{"compound": "(101) face of α-cristobalite (SiO2) bearing 4.9 single silanols (≡Si–OH) per square nanometre", "system": "reaction O-Ta(NMe2)4* → O-Ta(NMe2)2(NMeCH2)* + HNMe2 (hydrogen transfer between ligands; following O-H* + Ta(NMe2)5 → O-Ta(NMe2)4* + HNMe2; the grafted Ta is bonded to one O of the surface), 1.63 nm² cell", "method": "RPBE//r2SCAN+rVV10", "remark": "not checked against measurements; a lower path may exist", "reaction barrier [eV]": 1.44, "Ea,rev (from adsorbed products) [eV]": 0.79}
{"compound": "otherwise bare Si0.5Ge0.5(001)-2×1 surface, biaxially strained by −2.0% to match the in-plane lattice of Si", "system": "reaction SiHCl* → SiCl* + H* (decomposition of an adsorbed fragment; the group's H moves to a surface Si atom that is two bonds from its site) bridging the two atoms of one dimer (Si and Si), 2.36 nm² cell", "method": "r2SCAN+rVV10", "remark": "this method missed its lab check on barriers; one random arrangement of the alloy", "activation energy barrier (Ea) [eV]": 1.18, "reverse barrier [eV]": 1.11}